Calculated properties

Q: What does optB88-vdW//rev-vdW-DF2 give for the conversion of adsorbed CH3CH2OH to adsorbed CH2CH2OH plus adsorbed hydrogen on Ru(0001) covered beforehand by 2.9 TMM per nm² (1.02 nm² cell, tmm: trimethylenemethane) (remark: the same calculation in rev-vdW-DF2 missed its lab check on clean surfaces' barriers; it binds differently on the clean surface)?
A: The ΔETS relative to the clean surface (gas-phase reference for both) is 1.31 eV.